DFT results

* Nb2W3Mo6 (space group C2/m), (110) surface, 8.8 Å film: rMS-RPBEl (remark: doubtful: it includes the strain energy of another functional's geometry) surface energy γ 3.14 J/m²
* LaCuCoP₂ (space group I-4m2), (100)-oriented surface, 3.9 Å thick layer: HSE06 (remark: doubtful: it includes the strain energy of another functional's geometry) surface energy γ 1.06 J/m²
* V₃CoNi₂Si₃ (space group P3m1), (11-20)-oriented surface, 7.4 Å thick layer: SOGGA (remark: doubtful: it includes the strain energy of another functional's geometry) surface energy γ 1.96 J/m²
* Ni8InSn2 (space group Immm), (001) surface, 10.9 Å film: r2SCAN surface energy γ 1.96 J/m²
* TlCuF3 (space group I4/mcm), (100) surface, 5.9 Å film: SevenNet-l3i5 (machine-learned potential) surface energy γ 0.16 J/m²
* GaAl4N5 (space group Immm), (001) surface, 7.2 Å film: r2SCAN surface energy γ 3.49 J/m²
* calcium metagermanate perovskite (space group Pnma), (001)-oriented surface, 5.3 Å thick layer: MACE-MPA-0 (machine-learned potential) (remark: doubtful) surface energy γ 0.82 J/m²
* LaCuAuGe₂ (space group I-4m2), (100)-oriented surface, 10.7 Å thick layer: PBEsol surface energy γ 1.30 J/m²